Calculated properties

Compound  Space group  Case  Functional  Volume [Å³/atom]
TaWCN  Pmm2, no. 25  -1.5% uniaxial strain along [001]  PET-OMat-S (machine-learned potential)  10.7